PBE+D3(BJ) gives a sheet of LaYGeI2 [R3m] (2 layers) (remark: doubtful) a valence band maximum below the vacuum level of 4.80 eV.
EAM (force field) predicts that Fe3NiPt2 [C2/m, #12] has an isotropic aggregate V_S of 1.663 km/s and an elastic Debye temperature θ_D of 245.6 K.
SevenNet-0 (machine-learned potential) predicts that Ga3O6Y [R3, #146] has a shear modulus (VRH average) of 60.31 GPa, an E_VRH of 160.9 GPa, an excess enthalpy over a mechanical mixture of R-3c Y2O3 and R-3c Ga2O3 of 34.70 meV per atom, a Poisson's ratio ν_H in the Hill approximation of 0.334, a longitudinal acoustic velocity (polycrystalline average) of 6.408 km/s and an isotropic aggregate V_S of 3.200 km/s.
DFT (PBEsol) predicts that a (11-20) slab of AlInN2 (about 8 Å thick (on the ordered crystal's own axes)) has a valence band maximum below the vacuum level of 5.35 eV.
DFT (PBE) predicts that AgAu3In [P3m1, #156] has a volume per atom of 21.0 Å³ per atom.
r2SCAN meta-GGA gives BaS2Sn (010) [P2_1/c, #14] (12.5 Å film) a valence band maximum below the vacuum level of 4.03 eV.
r2SCAN meta-GGA predicts that an atomically thin sheet of InSbTe3 has an E_vac − E_CBM of 5.13 eV.
DFT (PBEsol) predicts that the (010) surface of ZrTiS4 [P21/m] (5.5 Å film) has a calculated band gap E_g of 0.49 eV.
DFT (PBE) predicts that dhcp aluminium (0001) (4.7 Å film) has a work function Φ of 4.25 eV. In the lab, Al (fcc, Fm-3m) shows a work function of 4.19 eV.
PBE+D3(BJ) gives a B atom occupying a C lattice site (site 1 of 2) in 4H-carborundum (1 in 16) a calculated widest DOS gap near the Fermi level E_F of 1.525 eV and a calculated highest occupied to lowest unoccupied eigenvalue gap of 0.000 eV. Measurements on undoped SiC (4H, P63mc) find a band gap of 3.26 eV (indirect).
HSE06@PBE predicts that neutral Ga on the Al site (site 2 of 4) in AlGaN2 [Pm, #6] (32-atom cell) has a calculated highest occupied to lowest unoccupied eigenvalue gap of 4.207 eV.
AM05 gives HfO8Zr3 (001) [Immm, #71] (3.5 Å film) (remark: doubtful: it includes the strain energy of another functional's geometry) a surface energy per unit area of 1.90 J m-2.
r2SCAN meta-GGA gives a neutral O interstitial in Cd2HgZn2S5 [R3m] (30-atom cell, from the pure elements) a formation energy of 0.04 eV.
DFT (PBEsol) gives a neutral P vacancy (site 3 of 3) in In2PAs [Pmm2] (24-atom cell) (remark: doubtful) a M_tot per cell of 0.343 μB and a highest spin magnetic moment among all atomic sites of 0.061 μB.
DFT (PBEsol) predicts that the (010) surface of ScGaN2 [Pmc21] (17.8 Å film) has a valence band maximum below the vacuum level of 3.89 eV.
MACE-MPA-0 (machine-learned potential) predicts that SSn3Te2 [P-3m1, #164] has a volume per atom of 30.0 Å³ per atom.